DFT results

Within HSE06 hybrid DFT, a substitutional Sn impurity at the Zn site (SnZn) in zinc telluride (F4̄3m) is found to have a r_min(Sn–Te), charge state q = +2 of 2.77 Å, an off-center distance of the Sn dopant, charge state +2 of 0.05 Å, a r_min(Sn–Te), charge state q = +1 of 2.86 Å, an off-center distance of the Sn dopant, charge state +1 of 0.02 Å, a r_min(Sn–Te), charge state q = 0 of 2.86 Å and an off-center distance of the Sn dopant, charge state 0 of 1.74 Å.
Within HSE06 hybrid DFT, a substitutional Sn impurity at the Sb site (SnSb) in rhombohedral antimony telluride (R3̄m) is found to have a r_min(Sn–Te), charge state q = -1 of 3.05 Å and an off-center distance of the Sn dopant, charge state -1 of 0.04 Å.
Within HSE06 hybrid DFT, substitutional defect Sn_Mo in an unsupported 2H-MoTe₂ sheet one monolayer thick (remark: such sites, shapes and spins missed their lab check) is found to have a separation between the Sn atom and its closest neighbour, Te, for q = +1 of 2.89 Å, a Sn Bader charge, charge state +1 of 0.91 e, a separation between the Sn atom and its closest neighbour, Te, for q = 0 of 2.87 Å, a Sn Bader charge, charge state 0 of 0.92 e, a separation between the Sn atom and its closest neighbour, Te, for q = -1 of 2.85 Å and a Sn Bader charge, charge state -1 of 0.93 e.